formula, space group, case, theory, remark, ΔE_sub [eV]
Ga7AlN5P3, P3m1, "As substituting for N (site 5 of 5), 1 in 15", HSE06, -, 1.32
Al4Zr2C5, C2/m, "Hg incorporated on the Al sublattice (site 1 of 2), 1 out of 12", PET-OMat-S (machine-learned potential), -, 5.27
U3As4, I-43d, "Pb incorporated on the As sublattice, 1 out of 16", PET-OMat-S (machine-learned potential), -, 2.49
CdI2-type HfTe2, -, "Y incorporated on the Hf sublattice, 1 out of 9", PET-MAD-S 1.6 (machine-learned potential), doubtful: it includes the strain energy of another functional's geometry, -0.84
GaSe, P-6m2, "Bi incorporated on the Ga sublattice (site 1 of 2), 1 out of 16", vdW-DF, doubtful: it includes the strain energy of another functional's geometry, 2.20
HfZrSi2, Amm2, "Ge incorporated on the Si sublattice (next to 4 Hf, 2 Si and 3 Zr), 1 out of 12", r2SCAN, -, 0.34
In3GaAl4N8, P3m1, "P incorporated on the N sublattice (site 2 of 8), 1 out of 32", HSE06, -, 1.18
Ca2In8Sn, Cmmm, "Sr substituting for Ca, 1 in 6", HSE06, -, 0.09
hexagonal GdInO3, -, "Zn incorporated on the In sublattice, 1 out of 6", PBEsol, -, 1.89
NiAl2, I4/mmm, "Si substituting for Al (10-fold site), 1 in 20", MACE-MPA-0 (machine-learned potential), -, 0.02
Y2AgAl8, Cmmm, "Sn substituting for Al (site 2 of 3), 1 in 24", PBEsol, -, 0.17
orthorhombic perovskite YGaO3, -, "Sn incorporated on the Ga sublattice, 1 out of 8", SevenNet-0 (machine-learned potential), -, 1.70